## Y2Si2O7 (P21/m), +2% biaxial strain in the (001) plane
HSE06+BSE results
n at 589 nm including e–h interaction: 1.826
observed: unstrained Y2Si2O7 (phase not stated): refractive index = 1.738 (at 589 nm, middle principal value)

## Sn$_{4}$SO$_{7}$ (R3), +3% [0001]/[1$\bar{1}$00] shear strain
r2SCANh results
calculated band-gap energy: 1.47 eV

## Y$_{2}$Ga$_{4}$AlBN$_{8}$ (Amm2)
r²SCAN results
ρ: 5.425 g cm⁻³
average distance from each atom to its closest neighbor: 1.865 Å
unit cell dimension a: 7.040 Å
unit-cell edge length b: 6.523 Å
c: 8.086 Å
mean distance between the boron site and the 4 closest atoms: 1.644 Å

## VTaGe (I4/mmm)
r²SCAN results
remark: doubtful: the cell is unstable against strain in DFT
B$_{0}$: 169 GPa

## MoNb$_{5}$Co$_{4}$Ni$_{2}$ (Imm2)
GGA-PBEsol results
mean atomic volume: 13.7 A^3/atom

## InAl$_{3}$STe$_{5}$ (Cm)
rVV10 results
speed of sound (shear waves, polycrystal): 1.734 km s⁻¹
elastic Debye temperature θ$_{D}$: 182.5 K

## Zr$_{2}$TiWN$_{4}$ (C2/m), biaxially strained by -1% in the (100) plane
PET-OMat-S (machine-learned potential) results
mean atomic volume: 10.9 A^3/atom

## Ce$_{2}$CoIr$_{3}$B$_{4}$C$_{2}$ (C222)
r²SCAN results
mean atomic volume: 12.3 A^3/atom

## Hg$_{5}$ZnS$_{4}$Te$_{2}$ (P3m1)
GGA-PBEsol results
formation enthalpy: -0.19 eV atom⁻¹

## Mn$_{2}$Co$_{3}$NiAu$_{2}$N (Fmm2), biaxially strained by -2.25% in the (001) plane
PBEsol+DMFT results
largest long-lived d-shell local moment in the paramagnetic state: 3.518 μB
max. d-shell μ$_{inst}$: 3.691 μB

## BaY2Hg4 (Immm)
GGA-PBEsol results
formation enthalpy: -0.56 eV atom⁻¹

## Hf$_{6}$CrSn$_{2}$ (P$\bar{6}$2m)
MS1 results
density of states within about 0.2 eV of the Fermi energy: 0.820 states/eV per atom

## MgBeZn$_{2}$Te$_{4}$ (P3m1)
HLE17 results
harmonic average of the effective mass of holes over crystal directions: 0.437 m_e

## VSn$_{2}$PtS$_{8}$ (P$\bar{3}$m1), FM
DFT-LDA results
remark: doubtful: it includes the strain energy of another functional's geometry
formation enthalpy: -0.58 eV atom⁻¹

## LaPtInO$_{6}$ (P312)
GGA-PBEsol results
mean atomic volume: 14.1 A^3/atom

## Y3PdNiCuAl3 (P-6)
SevenNet-0 (machine-learned potential) results
VRH shear modulus G: 16.71 GPa
aggregate Young's modulus Y (VRH): 47.13 GPa
c$_{11}$: 113.7 GPa
c$_{12}$: 73.34 GPa
c$_{13}$: 81.54 GPa
c$_{33}$: 90.73 GPa